Simulation summary

Crystal	Theory	Co-Br distance to the leaving ligand in the reactant [Å]	Total Wiberg-Mayer bond order to the leaving ligand	Relaxed force constant of the bond that breaks [N/m]	Bader charge on the leaving ligand in the reactant [e]	Electronic dissociation energy to unrelaxed fragments [kJ/mol]
gas-phase reaction CoBr2 → CoBr + Br	PBE0-D3(BJ)	2.216	0.74	219	-0.51	377